DFT results

According to r2SCAN with HSE06 band edges, the F_i defect in Ag2PO3F (silver monofluorophosphate) (C2/c, monoclinic) (remark: further charges may be stable) has a zero phonon line (electron capture at charge 0) of 1.21 eV, a relaxation energy (electron capture at charge 0) of 0.68 eV, a mean phonon energy (electron capture at charge 0) of 58 meV, a classical barrier to nonradiative capture (electron capture at charge 0) of 0.10 eV, an emission peak if radiative (electron capture at charge 0) of 0.53 eV and an emission width at 300 K (electron capture at charge 0) of 0.52 eV.